Calculated properties

SCAN predicts that MnRu2Zn intermetallic (space group #225) (remark: not the ground state; doubtful) has a magnetic moment of 0.5 μB/atom.
HSE06 hybrid DFT predicts that Cr1 S2 Sb1 (space group #12) has a magnetic moment of 0.0 μB/atom.